## Mo (space group Im-3m, no. 229), random substitution of molybdenum by chlorine, c = 3.0/100 per lattice site
DFT-PBEsol results
typical Cl–Cl NN distance: 5.06 angstrom
typical nearest-neighbor distance from Cl to Mo: 2.46 angstrom
typical Mo–Mo NN distance: 2.67 angstrom